| crystal | symmetry | functional | result |
|---|---|---|---|
| YIr2Si2 | I4/mmm, #139 | DFT-r2SCAN | highest vibration at Γ, without the longitudinal shift 486 cm⁻¹; lowest optical vibration 109 cm⁻¹; frequency of Y in step with its own copies 134 cm⁻¹ |
| Ra2GaPN4 | I-4, #82 | DFT-r2SCAN | highest vibration at Γ, without the longitudinal shift 910 cm⁻¹; frequency of the strongest infrared line 836 cm⁻¹; share of the strongest infrared line in the strength of all 36 %; strength of the strongest infrared line 3744 km/mol per formula unit; strength per volume of all the infrared lines 82.63 km/mol per Å³ |
| Li4SrSi2 | R-3m, #166 | DFT-r2SCAN | highest vibration at Γ, without the longitudinal shift 414 cm⁻¹; lowest optical vibration 113 cm⁻¹; root-mean-square frequency of the vibrations 264 cm⁻¹ |
| RbClF2 | P4/mmm, #123 | r2SCAN+rVV10 | highest vibration at Γ, without the longitudinal shift 487 cm⁻¹; scattering efficiency of the strongest Raman line between 120 and 400 cm⁻¹ 0.0 10⁻⁹ per cm and steradian; scattering efficiency of all the Raman lines between 120 and 400 cm⁻¹, longitudinal ones aside 0.0 10⁻⁹ per cm and steradian |